Calculated properties

We ran r²SCAN on CdAs2 (cadmium diarsenide) [I4_122, tetragonal] and found that its formation energy per atom is -0.2 eV/atom. When it is measured, the formation enthalpy is -17.5 kJ/mol (tetragonal, 298 K).
When PSeBr [R3m, rhombohedral] is calculated with RPA@r2SCAN (remark: doubtful: it includes the strain energy of another functional's geometry), the formation energy per atom is -0.1 eV/atom.
When BeCd2S2Se [Imm2] is calculated with r2SCAN+D3(BJ) (remark: doubtful: it includes the strain energy of another functional's geometry), the formation energy per atom is -0.8 eV/atom.
When RbKIn2PbSn [Imm2, orthorhombic] is calculated with r2SCAN+rVV10, the formation energy per atom is -0.3 eV/atom.